Computed values

At the rev-vdW-DF2 level, O₅Ta₂ (space group No. 65) shows a calculated band gap of 2.15 eV. As measured, O5Ta2 (phase not stated) has a band gap of 3.9 eV.
According to PBE+U, Ni₂O₁₀P₃ (space group No. 11) has a largest spin moment on one atom of 1.850 μB.
According to DFT-r2SCAN, Al₂GaInO₆ (space group No. 8) (+1.5% biaxial strain parallel to (010), zero out-of-plane strain) has a calculated band gap of 3.19 eV.
At the DFT-PBE level, Bi₂KO₆Ta (space group No. 99) shows a density of 7.982 g/cm³, a mean distance to the nearest neighbour of 2.200 Å, a lattice constant a of 4.016 Å, a lattice constant c of 9.466 Å and a mean distance from the Bi site to its first shell of neighbours of 2.376 Å.
At the DFT-r2SCAN level, HfO₈Ti₂Zr (space group No. 21) (uniaxially strained by -3% along [010]) shows a longest distance from Hf to its first shell of neighbours of 2.120 Å and a mean transverse strain of 0.910 %.
According to AM05, CoPt2Ni (space group Pmmm) (-3% biaxial strain in the (001) plane) has a net magnetic moment of 0.73 μB/atom.
At the MACE-MPA-0 (machine-learned potential) level, Fe2CoNi (space group P3m1) shows a volume of 11.6 Å³/atom.
According to r2SCAN+D3(BJ), ordered In₀.₅Ga₀.₅Se (space group No. 160) has an elastic constant C33 of 43.13 GPa, an elastic constant C44 of 12.69 GPa and a Poisson's ratio (Hill average) of 0.243.
At the DFT (LDA) level, Br₂F₂LiSb (space group No. 31) shows a hole mass (harmonic mean over directions) of 1.383 m_e.
According to DFT-PBE, gahnite (Al₂O₄Zn) has a bulk modulus of 189 GPa. Experimentally, it has a bulk modulus of 207 GPa (gahnite, spinel, 298 K, isothermal, K' fixed at 4, high-pressure X-ray diffraction).
At the DFT-PBE level, HfO₄W (space group No. 7) ((010) in-plane biaxial strain of +0.8%) shows a lattice constant a of 5.103 Å, a lattice constant b of 5.032 Å, a lattice constant c of 5.374 Å, a density of 10.50 g/cm³, a mean distance to the nearest neighbour of 2.062 Å and a shortest distance from Hf to its first shell of neighbours of 2.058 Å.
According to DFT-PBEsol, Hf₂O₈SnZr (space group No. 1) (uniaxially strained by +2.4% along [001]) has a lattice constant a of 5.054 Å, a lattice constant b of 5.106 Å, a lattice constant c of 5.493 Å, a density of 8.211 g/cm³, a mean distance to the nearest neighbour of 2.039 Å and a shortest distance from Zr to its first shell of neighbours of 2.039 Å.